| Formula | Symmetry | System | Method | Result |
|---|---|---|---|---|
| CTe2 | Pbcn | +1.6% biaxial strain in the (001) plane | HSEsol | calculated energy gap 1.68 eV |
| Al2LuScO6 | P-3m1, No. 164 | - | DFT (PBEsol) | hole effective mass (harmonic mean over directions) 1.125 m₀; polycrystalline shear modulus in the Voigt-Reuss-Hill approximation 98.83 GPa; Young's modulus E in the Hill approximation 254.5 GPa; C11 304.1 GPa; C12 136.8 GPa |
| selenium(IV) oxide (SeO2) | P4_2/mbc, No. 135 | -3.6% uniaxial strain along [100], other dimensions held | HSE06+D3(BJ) | calculated energy gap 4.93 eV |
| TaNbN | Cm | -1.5% biaxial strain in the (001) plane | DFT (PBEsol) | volume per atom 12.9 Å3/atom |